Computed values

1. Sr3GeO (#74), at the lattice parameters of Ba3GeO: PBEsol lowest ω_opt(Γ) (< 0 if imaginary) 18.00 cm-1
2. InB5P6 (#146): PBEsol lowest ω_opt(Γ) (< 0 if imaginary) 122.3 cm-1, average high-frequency dielectric constant 10.95, polarization-averaged long-wavelength refractive index 3.310
3. YRuIr (#74), under biaxial strain of -1.5% in the (001) plane: r²SCAN lowest ω_opt(Γ) (< 0 if imaginary) 77.55 cm-1
4. ZnCdSn2P2As2 (C2), +2% uniaxial strain along [001]: r²SCAN lowest ω_opt(Γ) (< 0 if imaginary) 62.05 cm-1
5. ordered Cs1.5Na0.5Mo0.5W0.5O4 (#156): PET-OMat-S (machine-learned potential) lowest ω_opt(Γ) (< 0 if imaginary) 25.34 cm-1
6. ordered Ga0.5Al0.5Te0.125Se0.875 (#156), ε_[11-20] = +1%, uniaxial: PET-MAD-S 1.6+D3(BJ) (machine-learned potential) lowest ω_opt(Γ) (< 0 if imaginary) 12.04 cm-1
7. Fe3Ge (Pm-3m), -3% uniaxial strain along [111]: LDA lowest ω_opt(Γ) (< 0 if imaginary) 162.8 cm-1
8. TiMoSeTe3 (#156): rVV10 lowest ω_opt(Γ) (< 0 if imaginary) 20.19 cm-1
9. Ca2TlIO6 (#146): r²SCAN lowest ω_opt(Γ) (< 0 if imaginary) 66.05 cm-1
10. ordered Mg0.6Cd0.4Se (#119): HSE06 lowest ω_opt(Γ) (< 0 if imaginary) 41.17 cm-1
11. InAl3Ga3P4Sb3 (Cm), +3% biaxial strain in the (001) plane: HSE06 lowest ω_opt(Γ) (< 0 if imaginary) 46.87 cm-1
12. Ca2Co4B4ON (#65): r²SCAN lowest ω_opt(Γ) (< 0 if imaginary) 175.3 cm-1
13. Mg2ZnP2 (P3m1): PBEsol lowest ω_opt(Γ) (< 0 if imaginary) 124.1 cm-1, κ_L (⊥ c, 300 K) 2.456 W/(m K), lattice thermal conductivity (κ_xx + κ_yy + κ_zz)/3 at room temperature with one isotope per element 2.147 W/(m K)
14. ScAu5 (F-43m): PBEsol lowest ω_opt(Γ) (< 0 if imaginary) -40.21 cm-1
15. LaSc4 (#139), under uniaxial strain of +2.4% in the [001] direction, other dimensions fixed: PBEsol lowest ω_opt(Γ) (< 0 if imaginary) 57.86 cm-1
16. Li2TaNbO6 (Amm2): AM05 lowest ω_opt(Γ) (< 0 if imaginary) 71.61 cm-1